compound; symmetry; case; functional; density of states within about 0.4 eV of the Fermi energy [states/eV per atom]
YCu₃P₂; P3̄m1; Zn dopant on a Cu site (7-fold site), 16.7% Zn; HSE06; 0.192